ordered Ga0.8Al0.2N (#119) by optB88-vdW -> volume per atom 11.6 Å³ per atom
ZnSiPAs (#9) by DFT-r2SCAN -> static relative permittivity 11.9
CdLiAgSiS4 (#82) by DFT-r2SCAN -> volume per atom 21.3 Å³ per atom
Y2CBr2 (#166), +1.2% shear deformation between [11-20] and [0001] by HSE06+D3 -> calculated E_g^dir 1.703 eV, energy relative to the unstrained structure 0.056 meV/atom, tangential stress 0.054 GPa